DFT results

Within DFT-r2SCAN, Zr3Pt4As4 (I-42m, No. 121) is found to have a harmonic mean of the directional hole effective masses of 0.281 m₀. La2CuPtAu2Ge4 (C222) was studied in DFT-HSE06, where its formation energy equals -0.74 eV per atom.